Computed values

crystal	symmetry	expt.	theory	compression modulus [GPa]
AlY2ScO6	R3	-	MACE-MPA-0 (machine-learned potential)	163
NbRuO4	Cmmm	-	PET-OMat-S (machine-learned potential)	215
GaBP2	P-4m2	-	PBEsol	117
BP	P-6m2	BP (F-43m): bulk modulus 173 GPa	LDA	75